| formula | case | theory | remark | result |
|---|---|---|---|---|
| *CH₃C(CH₂)CH₃ + *O → *CH₃C(CH₂)CH₂ + *OH on Mo(321) | - | harmonic transition-state theory on RPBE//rev-vdW-DF2 | - | log10 of the forward rate constant in s⁻¹ (200 °C, per site at unit coverages) -1.2; log10 of the forward rate constant in s⁻¹ (300 °C, per site at unit coverages) 1.2; log10 of the forward rate constant in s⁻¹ (400 °C, per site at unit coverages) 2.8; log10 of the backward rate constant in s⁻¹ (300 °C, per site at unit coverages) 0.2 |
| reaction Ti(N(CH3)2)Cl* → TiCl* + N(CH3)2* on Al-terminated γ-TiAl(110) | - | harmonic transition-state theory on optB88-vdW//rev-vdW-DF2 | the same calculation in rev-vdW-DF2 missed its lab check on barriers | log10 of the forward rate constant in s⁻¹ (200 °C) 0.7; log10 of the forward rate constant in s⁻¹ (300 °C) 2.7; log10 of the forward rate constant in s⁻¹ (400 °C) 4.1; log10 of the backward rate constant in s⁻¹ (300 °C, per site at unit coverages) 8.8 |
| cyclo[C(CH₂CH₃)CH₂CH₂CH₂CH]* → cyclo[C(CH₂CH₃)CH₂CH₂CHCH]* + H* on Rh(211) | - | harmonic transition-state theory on r²SCAN+rVV10//rev-vdW-DF2 | the same calculation in rev-vdW-DF2 missed its lab check on barriers; the slab's lower magnetic state isn't used | log10 of the forward rate constant in s⁻¹ (200 °C) 11.0; log10 of the forward rate constant in s⁻¹ (300 °C) 11.4; log10 of the forward rate constant in s⁻¹ (400 °C) 11.7; log10 of the backward rate constant in s⁻¹ (300 °C, per site at unit coverages) 6.5; log10 of the reaction probability per collision from the gas (300 °C) 0.0 |
| the reaction Ni(CH2CHCH2)(Cp)* → Ni(cyclo[CCHCHCHCH])(CH2CHCH2)* + H* on Si-terminated NiSi2(111) precovered with 5.2 I per nm² | 1.15 nm² cell | harmonic transition-state theory on rev-vdW-DF2 | this method missed its lab check on clean surfaces' barriers; the surface itself rearranges; DFT didn't follow the whole path; may be too fast, as any rise to the separated fragments isn't counted | log10 of the forward rate constant in s⁻¹ (200 °C) -8.2; log10 of the forward rate constant in s⁻¹ (300 °C) -4.6; log10 of the forward rate constant in s⁻¹ (400 °C) -2.1; log10 of the reaction probability per collision from the gas (300 °C, if the layer doesn't block it) -14.8 |
| cyclo[C(CHCH₂)CHCHCHCHCH]* → cyclo[C(CHCH)CHCHCHCHCH]* + H* on Ru(101̄5) | - | harmonic transition-state theory on RPBE//rev-vdW-DF2 | - | log10 of the forward rate constant in s⁻¹ (200 °C) 4.8; log10 of the forward rate constant in s⁻¹ (300 °C) 6.1; log10 of the forward rate constant in s⁻¹ (400 °C) 7.1; log10 of the backward rate constant in s⁻¹ (300 °C, per site at unit coverages) 6.4; log10 of the reaction probability per collision from the gas (300 °C) 0.0 |
| reaction Cu(P(CH3)3)(acac)* + O* → Cu(CH3C(O)CHC(CH2)O)(P(CH3)3)* + OH* on Cu(111) | acac: acetylacetonate | harmonic transition-state theory on optB88-vdW//rev-vdW-DF2 | the same calculation in rev-vdW-DF2 missed its lab check on barriers | log10 of the forward rate constant in s⁻¹ (200 °C, per site at unit coverages) 8.2; log10 of the forward rate constant in s⁻¹ (300 °C, per site at unit coverages) 8.9; log10 of the forward rate constant in s⁻¹ (400 °C, per site at unit coverages) 9.3; log10 of the backward rate constant in s⁻¹ (300 °C, per site at unit coverages) 7.9 |
| CH* → C* + H* on Ni(111) | - | harmonic transition-state theory on RPBE//rev-vdW-DF2 | - | log10 of the forward rate constant in s⁻¹ (200 °C) -0.7; log10 of the forward rate constant in s⁻¹ (300 °C) 1.8; log10 of the forward rate constant in s⁻¹ (400 °C) 3.5; log10 of the backward rate constant in s⁻¹ (300 °C, per site at unit coverages) 6.3 |
| CH₃N(CH₂)CH₃* dissociation to CH₃N(CH)CH₃* + H* on the NiAl(110) surface exposing both Al and Ni | - | harmonic transition-state theory on r²SCAN+rVV10//rev-vdW-DF2 | the same calculation in rev-vdW-DF2 missed its lab check on barriers | log10 of the forward rate constant in s⁻¹ (200 °C) 7.2; log10 of the forward rate constant in s⁻¹ (300 °C) 8.2; log10 of the forward rate constant in s⁻¹ (400 °C) 8.9; log10 of the backward rate constant in s⁻¹ (300 °C, per site at unit coverages) 8.3 |
| reaction Mo(N(CH3)2)3* → Mo(N(CH3)2)2* + N(CH3)2* on Mo/N-terminated β-Mo2N(001) | - | harmonic transition-state theory on r²SCAN+rVV10//rev-vdW-DF2 | the same calculation in rev-vdW-DF2 missed its lab check on barriers; the program warned about an electronic state | log10 of the forward rate constant in s⁻¹ (200 °C) 4.3; log10 of the forward rate constant in s⁻¹ (300 °C) 5.9; log10 of the forward rate constant in s⁻¹ (400 °C) 7.0; log10 of the backward rate constant in s⁻¹ (300 °C, per site at unit coverages) 6.3 |
| reaction Ti(CH3)* + H* → Ti* + CH4* on Si-terminated C54-TiSi2(111) | - | harmonic transition-state theory on optB88-vdW//rev-vdW-DF2 | the same calculation in rev-vdW-DF2 missed its lab check on barriers; the saddle is only one stage's, and another may be higher; DFT didn't follow the whole path | log10 of the forward rate constant in s⁻¹ (200 °C, per site at unit coverages) 7.5; log10 of the forward rate constant in s⁻¹ (300 °C, per site at unit coverages) 8.3; log10 of the forward rate constant in s⁻¹ (400 °C, per site at unit coverages) 8.9; log10 of the backward rate constant in s⁻¹ (300 °C, per site at unit coverages) 7.6 |
| Sc(cyclo[CCHCHCHCH])* → Sc* + cyclo[CCHCHCHCH]* on Al/Sc-terminated Al₃Sc(111) | - | harmonic transition-state theory on rev-vdW-DF2 | this method missed its lab check on barriers; the saddle has no imaginary mode on a rigid slab; the program warned about an electronic state; a much lower path may exist; DFT didn't follow the whole path | log10 of the forward rate constant in s⁻¹ (200 °C) -6.0; log10 of the forward rate constant in s⁻¹ (300 °C) -2.7; log10 of the forward rate constant in s⁻¹ (400 °C) -0.4; log10 of the backward rate constant in s⁻¹ (300 °C, per site at unit coverages) 7.8 |
| the reaction AlBrCl3* → AlCl3* + Br* on Al-terminated Al3Ta(110) | - | harmonic transition-state theory on optB88-vdW//rev-vdW-DF2 | the same calculation in rev-vdW-DF2 missed its lab check on barriers | log10 of the forward rate constant in s⁻¹ (200 °C) 12.0; log10 of the forward rate constant in s⁻¹ (300 °C) 12.1; log10 of the forward rate constant in s⁻¹ (400 °C) 12.1; log10 of the backward rate constant in s⁻¹ (300 °C, per site at unit coverages) 9.0 |
| elementary step Ta(HCl)(NH₂)Cl₂(ad) → Ta(NH₂)Cl₂(ad) + HCl(ad) on ε-TaN(101̄1) terminated by N atoms | - | harmonic transition-state theory on r²SCAN+rVV10//rev-vdW-DF2 | the same calculation in rev-vdW-DF2 missed its lab check on barriers; a reactant or product has no intact minimum | log10 of the forward rate constant in s⁻¹ (200 °C) 11.3; log10 of the forward rate constant in s⁻¹ (300 °C) 11.6; log10 of the forward rate constant in s⁻¹ (400 °C) 11.9 |
| the reaction MoF* → Mo* + F* on Si-terminated Mo3Si(110) | - | harmonic transition-state theory on RPBE//rev-vdW-DF2 | the saddle has no imaginary mode on a rigid slab; an earlier saddle may be higher | log10 of the forward rate constant in s⁻¹ (200 °C) 0.2; log10 of the forward rate constant in s⁻¹ (300 °C) 2.3; log10 of the forward rate constant in s⁻¹ (400 °C) 3.7; log10 of the backward rate constant in s⁻¹ (300 °C, per site at unit coverages) 7.0 |
| reaction AlH3(N(CH3)3)* → AlH3* + N(CH3)3* on Al-terminated θ-CuAl2(001) precovered with 8.2 Cl per nm² | simulation cell of 1.46 nm² in the surface plane | harmonic transition-state theory on rev-vdW-DF2 | this method missed its lab check on clean surfaces' barriers; the surface itself rearranges; no saddle, and the path may rise further; may be too fast, as any rise to the separated fragments isn't counted | log10 of the forward rate constant in s⁻¹ (200 °C) -0.3; log10 of the forward rate constant in s⁻¹ (300 °C) 2.2; log10 of the forward rate constant in s⁻¹ (400 °C) 4.0 |
| CH₃O* dissociation to CH₃* + O* on the NiSi(111) surface exposing both Ni and Si | - | harmonic transition-state theory on r²SCAN+rVV10//rev-vdW-DF2 | the same calculation in rev-vdW-DF2 missed its lab check on barriers | log10 of the forward rate constant in s⁻¹ (200 °C) -2.1; log10 of the forward rate constant in s⁻¹ (300 °C) 0.7; log10 of the forward rate constant in s⁻¹ (400 °C) 2.6; log10 of the backward rate constant in s⁻¹ (300 °C, per site at unit coverages) -13.0 |